compound & symmetry & method & result \\
\hline
Ge$_2$SbTe$_2$Se & Pm & r2SCAN+rVV10 & density 5.791 g/cm³; mean distance to the nearest neighbour 2.661 Å; lattice constant a 8.510 Å; lattice constant b 3.894 Å; lattice constant c 10.40 Å; β of the conventional cell 90.18 ° \\
In2AsSb & I-42d & r2SCAN & density 5.578 g/cm³; mean distance to the nearest neighbour 2.703 Å; lattice constant a 6.340 Å; lattice constant c 12.63 Å; mean distance from As to its 4 nearest neighbours 2.661 Å \\
Pt10ZnHgAl4 & Immm & r2SCAN & density 16.09 g/cm³; mean distance to the nearest neighbour 2.662 Å; lattice constant a 7.536 Å; lattice constant b 7.965 Å; lattice constant c 7.993 Å; mean distance from Zn to its 12 nearest neighbours 2.759 Å \\
ZrVMoGe2 & Pmc21 & r2SCAN & density 7.858 g/cm³; mean distance to the nearest neighbour 2.560 Å; lattice constant a 3.603 Å; lattice constant b 6.662 Å; lattice constant c 6.750 Å; mean distance from V to its 6 nearest neighbours 2.626 Å \\
ZrNb$_2$MoS$_8$ & Pmm2 & r2SCAN+D3(BJ) & density 4.381 g/cm³; mean distance to the nearest neighbour 2.459 Å; lattice constant a 3.345 Å; lattice constant b 12.24 Å; lattice constant c 5.827 Å; mean distance from Nb to its 6 nearest neighbours 2.475 Å \\
VMoNi$_{12}$InGa & I4mm & r2SCAN & density 9.315 g/cm³; mean distance to the nearest neighbour 2.488 Å; lattice constant a 5.085 Å; lattice constant c 14.29 Å; mean distance from In to its 12 nearest neighbours 2.590 Å; mean distance from Ga to its 12 nearest neighbours 2.554 Å \\
ordered Hf$_{1.5}$Zr$_{0.5}$IrGa$_3$ & R3m & r2SCAN & density 12.02 g/cm³; mean distance to the nearest neighbour 2.722 Å; lattice constant a 5.199 Å; lattice constant c 25.32 Å; mean distance from Hf to its 16 nearest neighbours 3.076 Å; mean distance from Zr to its 16 nearest neighbours 3.078 Å \\
ordered CuSn$_{0.5}$Ge$_{0.5}$O$_3$ & Pmm2 & r2SCAN+D3(BJ) & density 5.798 g/cm³; mean distance to the nearest neighbour 1.882 Å; lattice constant a 3.077 Å; lattice constant b 7.778 Å; lattice constant c 4.959 Å; mean distance from Ge to its 4 nearest neighbours 1.782 Å \\